DFT results

We ran r2SCAN+rVV10 on the band of the bend of SiH bonded to three Si (mixed with the bend of H bonded to Ge and Si; 2 modes per cell) at the reacting site after the step GeH3* → GeH* + H2(g) (at two bonded surface atoms (Si-GeH3 and Si-H)) on otherwise H-covered Si(110) (1.3 nm² cell) (remark: the product may have lower forms) and found that its harmonic wavenumber (intensity-weighted mean) is 630 cm-1 and its harmonic wavenumber with D in place of H is 455 cm-1.